Compound	System	Theory	Remark	Result
Si(111) with one H on each top Si atom	etch step (*Si)GeHCl2 → *SiCl + GeHCl(g) (GeHCl leaving), surface area of 1.15 nm² per cell	RPBE//r2SCAN+rVV10	r2SCAN+rVV10 missed its lab check on barriers	Ea 1.26 eV; activation energy of the reverse reaction, measured from an intermediate 0.54 eV; overall activation barrier including product desorption (maximum energy increase from any state to a subsequent one) 1.26 eV
α-cristobalite SiO2(101) with 2.4 OSiMe3 and 2.4 OH per nm²	etch step (*O)Si(CH3)3 + HCl(g) → *OH + SiCl(CH3)3(g) (HCl breaking the last Si-O back bond), 1.63 nm² cell	HSE06-D3(BJ)//r2SCAN+rVV10	r2SCAN+rVV10 missed its lab check on barriers	activation energy Ea, referenced to the adsorbed state 1.77 eV; TS energy relative to separated reactants 1.28 eV; backward barrier from the adsorbed product state 1.79 eV